DFT results

monoclinic Mg₂PdAu₃Zn₁₀ intermetallic (#8) / hybrid DFT (HSE06) / calculated energy band gap 0.00 eV
hexagonal Y₃Ni₂AuAl₃ intermetallic (#189) / DFT (PBEsol) / V/N 18.6 Å^3/atom
2H delafossite CuAlO₂ / DFT (PBEsol) / median optical excitation energy 4.462 eV
monoclinic Sr₂IrInO₆ (strontium iridium indium oxide) (#12) / vdW-DF-C09 / magnetic moment 0.20 μB/atom
monoclinic KFeSe₂ (potassium iron selenide) (#15), +0.75% biaxial strain in the (001) plane / DFT (r2SCAN) / unit cell dimension a 7.403 Å / lattice parameter b 11.86 Å / unit cell dimension c 5.649 Å / mass density 3.701 g/cc / average nearest-neighbor distance ⟨dNN⟩ 2.621 Å / min. K–1NN distance 3.416 Å
monoclinic Na₃BrI₂ (#8) / hybrid DFT (HSE06) / calculated energy band gap 4.69 eV
tetragonal HfSi₃C₂Ge₂ (#115) / WC / calculated energy band gap 0.00 eV
monoclinic Sr₅N₂SeS (#8) / hybrid DFT (HSE06) / electron effective mass m* 0.29 m0